First-principles data

Q: What does rev-vdW-DF2 give for a HfS2/CuGaP2Se6 heterostructure (monolayer on polar monolayer) ((√3×√3)R30° on (1×1), polar layer strained to fit, with HfS2 on its Cu-bearing face and its dipole pointing toward that face) (remark: not checked against measurements; sensitive to the choice of valence shells)?
A: The interlayer binding energy per unit area is 19.71 meV Å⁻² and the d_int (distance between the layers' facing atomic planes) is 3.100 Å.

Task: estimate the r²SCAN ΔSCF result for an O atom (of a hydroxyl; neighbours Zn at 2.00 Å (which has 5 O), In at 2.24 Å (6 O), In at 2.32 Å (6 O); H at 0.990 Å; 0.99 Å from the defect) at interstitial H (charge +1; as a hydroxyl; nearest metals Zn at 2.5 Å, In at 2.8 Å, In at 2.9 Å, In at 3.0 Å and In at 3.0 Å) in amorphous In-Ga-Zn oxide (In:Ga:Zn = 10:1:1) (remark: a learned potential made the glass; the structure isn't a minimum in HSE06; includes a lasting rearrangement of the glass; without the cell's charged background, about 0.2 eV higher per unit of positive charge).
Answer: O 1s chemical shift in binding energy, referenced to the average of all O sites in the defect-free film 1.34 eV

Q: What does rev-vdW-DF2 give for SiHI2 on Co/Si-terminated CoSi(100) with 8.5 preadsorbed Cl atoms/nm² (1.17 nm² surface supercell) (remark: the surface itself rearranges; the layer rearranges into a higher form than its reference, and a lower one may exist)?
A: The net Bader charge of the adsorbate is 0.19 e, the ΔΦ (after minus before adsorption) is 0.05 eV and the harmonic ν_max of the adsorbate is 2246 cm-1.

Task: estimate the ωB97X-D3(BJ) result for the product complex of the gas-phase silylation Mo(CH2CHCH2)Cp(CO)2 + Si2Cl6 → Mo(SiCl3)Cp(CO)2 + SiCl3CH2CHCH2 (spin singlet).
Answer: S − ΣS(free reactants) at 298 K, 1 bar -193.1 J/(mol K), length of the additional C-Si bond between the two reactants 2.59 Å, C-Si Mayer bond order (extra bond between the reactants) 0.12 and sum of Hirshfeld charges on the atoms of the first reactant 0.16 e